r2SCAN on HSE06 geometries predicts that the Vac_Si defect in silicon (charge +1, spin 1/2, about D2d symmetry, nucleus: Si with 4 Si at 2.35 to 2.39 Å, 3.9 Å from the atom with the most spin, mean of 8 alike) (remark: the ground state is unsure; may not be the lowest state of this charge; not fully relaxed; not the lowest state that a search found) has a N↑ − N↓ in the atom's Voronoi cell of 0.015 electrons.
PBEsol on HSE06 geometries predicts that the C_Si defect in beta-silicon nitride (charge -1, spin 1/2, about C1 symmetry, nucleus: Si with 4 N at 1.72 to 1.77 Å, 3.0 Å from the atom with the most spin) (remark: this charge is never the stable one) has a N↑ − N↓ in the atom's Voronoi cell of 0.025 electrons.
PBEsol on HSE06 geometries gives the Y_Si defect in alpha-quartz silica (charge 0, spin 1/2, about C1 symmetry, nucleus: Si with 4 O at 1.60 to 1.61 Å, 3.53 Å from the atom with the most spin) a N↑ − N↓ in the atom's Voronoi cell of 0.000 electrons.
HSE06 hybrid DFT predicts that the (B_C + F_i) complex in 4H-silicon carbide (4H polytype, charge +1, spin 1/2, on the quasi-cubic site of C, about Cs symmetry, nucleus: Si with 3 C at 1.84 to 1.87 Å and 1 B at 2.08 Å, 2.08 Å from the atom with the most spin) has a N↑ − N↓ in the atom's Voronoi cell of 0.151 electrons, a net s-electron spin within the atom's projector augmented-wave sphere of 0.005 electrons, an atomic p spin population ρp (PAW sphere) of 0.082 electrons and a d contribution to the site's PAW-sphere spin magnetisation of 0.020 electrons.
r2SCAN on HSE06 geometries predicts that the B_i defect in m-hafnium oxide (charge +2, spin 1/2, about C1 symmetry, nucleus: Hf with 7 O at 2.05 to 2.27 Å, 2.91 Å from the atom with the most spin) (remark: this charge is never the stable one) has a N↑ − N↓ in the atom's Voronoi cell of 0.096 electrons.
PBEsol on HSE06 geometries gives Fe on Sn's site in rutile SnO2 in P42/mnm (charge -1, spin 5/2, about D2h symmetry, nucleus: Fe with 6 O at 2.04 to 2.05 Å, part of the defect and with the most spin) a N↑ − N↓ in the atom's Voronoi cell of 4.068 electrons.